Simulation summary

According to DFT-r2SCAN, ZrNi3Zn2 (P-3m1) has a density of states within about 0.4 eV of the Fermi level of 0.618 states/eV per atom.

According to DFT-HSE06, a Ba2CdB2O6(100) slab (C2/m) (t_film = 12.7 Å) has a mean distance to the nearest neighbour of 1.709 Å, a distance between the film's outermost nuclei of 12.26 Å and a shortest distance between two atoms of 1.341 Å.

At the DFT-PBEsol level, K4I3Cl (Pm-3m) shows a volume of 40.0 Å³/atom.

At the MS-B86bl level, NbMoSe4 (C2/m) (remark: doubtful: it includes the strain energy of another functional's geometry) shows a formation energy of -0.69 eV/atom.